DFT results

Within r2SCAN, YSc2TiN4 in I4/mmm is found to have a calculated band gap of 0.00 eV. Cu₂PdCl₄ in P2₁/c was studied in HSE06, where its calculated band gap equals 1.23 eV. Within HSE06, Na₃AgCdOF₄ in P4mm is found to have a calculated band gap of 0.55 eV. LaYO3 in Cm was studied in r2SCAN, where its calculated band gap equals 4.02 eV. WCr₂RuRh₆ in Amm2 was studied in r2SCAN, where its calculated band gap equals 0.00 eV. BaLu₂HfO₆ in R3 was studied in HSE06, where its calculated band gap equals 6.12 eV. Within HSE06, MnCrO₄ in P2₁/c is found to have a calculated band gap of 1.58 eV. Within HSE06, Bi₃O₃SF in P4/nmm is found to have a calculated band gap of 1.92 eV.